First-principles data

Formula	Symmetry	Functional	Electron effective mass m$_{n}$* (density of states) [m0]	N$_{c}$ at room temperature [per cm³]	Spacing of the two lowest CBs [eV]	Effective hole mass [m0]	m$_{h}$* (DOS) [m0]	Effective valence band density of states (300 K) [per cm³]
triclinic C$_{5}$H$_{10}$N$_{2}$O$_{7}$P$_{2}$	P$\bar{1}$	r²SCAN+rVV10	10	8.1e+20	0.00	6.7	5.1	2.9e+20